Computed values

L12 InPt3 (Pm-3m) | AM05 | density of states within about 0.2 eV of the Fermi level: 0.744 states/eV per atom | mean Fermi velocity: 3.967 10⁵ m/s
AlB3N2Sb2 (Pmm2) | optB88-vdW | density of states within about 0.2 eV of the Fermi level: 0.094 states/eV per atom
Nb4ZrN5 (R-3m) | LDA | density of states within about 0.2 eV of the Fermi level: 0.432 states/eV per atom
rock-salt lanthanum monosulfide, external pressure of 1 GPa | PBEsol+SOC | density of states within about 0.2 eV of the Fermi level: 0.581 states/eV per atom | mean Fermi velocity: 6.830 10⁵ m/s